Computed values

r2SCAN+D3(BJ) predicts that a nanosheet of gamma-indium monoselenide [R3m, #160] (thickness 1 layer) has a cleavage energy Ecl of 0.25 J/m².

r2SCAN+D3(BJ) gives a sheet of WMoS3Se [C2/m] (1 layer) a cleavage energy Ecl of 0.45 J/m².

rVV10 predicts that a nanosheet of Nb2HfTe6 [C2/m, #12] (thickness 1 layer) has a cleavage energy Ecl of 0.41 J/m².

r2SCAN+D3(BJ)-ATM gives a nanosheet of InLiI4O12 [P-1, #2] (thickness 1 layer) a cleavage energy Ecl of 0.53 J/m².

PET-OMAD-S+D3(BJ) (machine-learned potential) gives a nanosheet of ZnPSeS2 [C2/m, #12] (thickness 1 layer) a cleavage energy Ecl of 0.48 J/m².

HSE06+D3 predicts that a nanosheet of Mo2SeS3 [Pm, #6] (layer count 2) has a cleavage energy Ecl of 0.37 J/m².

rVV10 predicts that a nanosheet of SnTi2NbS8 [C2, #5] (layer count 2) has a cleavage energy Ecl of 0.39 J/m².

HSE06+D3 predicts that a nanosheet of SbS2 [C2/m, #12] (layer count 4) has a cleavage energy Ecl of 0.40 J/m².

rVV10 predicts that a sheet of HfTeSe4 [P2/m] (4 layers) has a cleavage energy Ecl of 0.40 J/m².

rVV10 gives a nanosheet of TaZrTiSe6 [R3, #146] (thickness 1 layer) a cleavage energy Ecl of 0.44 J/m².

rVV10 gives a sheet of Hf2NbSnS8 [P2/m] (1 layer) a cleavage energy Ecl of 0.39 J/m².

rVV10 gives a nanosheet of Sb4S2SeTe3 [Cm, #8] (layer count 2) a cleavage energy Ecl of 0.50 J/m².